Calculated properties

Crystal, Symmetry, Case, Functional, Mean distance to the nearest neighbour [Å], Mean distance from the Ir site to its 12 nearest neighbours [Å]
Au3Ir3Mn2, P-4m2, keeping the Mn2Co3Au3 lattice, DFT (PBEsol), 2.645, 2.669